Calculated properties

[r2SCAN meta-GGA] hydrogen interstitial close to the amorphous Al2O3/amorphous InGaZnO4 interface, d = 2.2 Å from interface 2 into a-InGaZnO4, bonding: 1 O (q = +1), 1 In (q = -1) (remark: one site in one model; shallow levels aren't counted): q for E_VBM ≤ EF ≤ E_CBM in a-InGaZnO4 = 1 e
[HISS] Ge substituting for Ga near the a-SiO2/a-InGaZnO4 interface, 2.5 Å from interface 1 on the amorphous InGaZnO4 side (remark: one site in one model; shallow levels aren't counted): q for E_VBM ≤ EF ≤ E_CBM in a-InGaZnO4 = 1 e